First-principles data

formula  symmetry  system  theory  remark  highest zone-center phonon frequency [cm⁻¹]
TaMoSe4  No. 187  -  rev-vdW-DF2  without LO-TO splitting  331
CdSnS2  No. 160  -  LDA  without LO-TO splitting  298
VMn2  P63/mmc  -  SevenNet-l3i5 (machine-learned potential)  without LO-TO splitting  417
InAlAsBi  R3m  -  PBE+D3(BJ)  without LO-TO splitting  347
W3NbGeSi7  Imm2  -  SevenNet-0 (machine-learned potential)  without LO-TO splitting  334
Fe4Ir2PtNi  No. 12  -  MACE-MPA-0 (machine-learned potential)  without LO-TO splitting  233
Ba4CaO5  No. 139  -  rigid-ion Morse (force field)  without LO-TO splitting  520
bismuth tellurochloride  -  two-dimensional (2D) nanosheet, -0.8% uniaxial strain along a shortest lattice vector  PBE+D3  without LO-TO splitting  190